DFT results

hexagonal Ba5Ga5Sn [P-6m2, hexagonal], +1.2% biaxial strain in the (0001) plane by DFT (PBEsol) => density of states within about 0.4 eV of the Fermi level 0.431 states/eV per atom, energy relative to the unstrained cell 2.038 meV/atom, mean in-plane stress, positive in tension 0.806 GPa
orthorhombic CaZnTi4O8 [Amm2, orthorhombic] by r2SCAN meta-GGA => density of states within about 0.4 eV of the Fermi level 0.427 states/eV per atom
tetragonal V2GaS4 [I41/amd, tetragonal], +2% uniaxial strain along [110] by HSE06 hybrid DFT (remark: doubtful: the cells may be in different spin or electronic states, so their differences needn't come from the stated change) => density of states within about 0.4 eV of the Fermi level 0.189 states/eV per atom, largest spin moment on one atom 2.079 μB
CsMnFeO6 [P-31m] by DFT (PBEsol) (remark: not the ground state) => density of states within about 0.4 eV of the Fermi level 0.440 states/eV per atom, spin polarisation near the Fermi level 24.33 %, largest spin moment on one atom 1.564 μB
trigonal AgAuCu3In [P3m1, trigonal] by rev-vdW-DF2 => density of states within about 0.4 eV of the Fermi level 0.297 states/eV per atom
Rh4Ni3PtGe4 [P-43m], at 9 GPa by r2SCAN meta-GGA => density of states within about 0.4 eV of the Fermi level 0.411 states/eV per atom
rhombohedral NaHg [R-3m, rhombohedral], at 4 GPa by r2SCAN meta-GGA => density of states within about 0.4 eV of the Fermi level 0.360 states/eV per atom, enthalpy relative to the Pmma structure 130.5 meV/atom
Mn2CoSi3 [Cmmm], +4.5% uniaxial strain along [100], other dimensions held by r2SCAN meta-GGA => density of states within about 0.4 eV of the Fermi level 0.414 states/eV per atom, largest spin moment on one atom 2.332 μB, uniaxial stress, positive in tension 11.90 GPa